Simulation summary

compound	space group	system	functional	calculated band gap [eV]
C7H3F2N	P21/m, #11	at p = 4 GPa	HSE06+D3(BJ)	4.07